Simulation summary

* amorphous InGaZnO4 of low density (4.75 g/cm³), O atom (bonded to 1 In and 3 Zn at 1.90 to 2.13 Å), defect-free, quenched sample 2: LAK on r²SCAN geometries (remark: such values missed their lab check; a learned potential made the glass) oxygen-17 quadrupolar coupling C_Q 2.82 MHz